DFT results

[HSE06] O adatom on a freestanding BiOCl monolayer (remark: the same atoms are lower as another defect; not checked against measurements): formation energy for charge state q = 0, with O2 gas as the source = 2.47 eV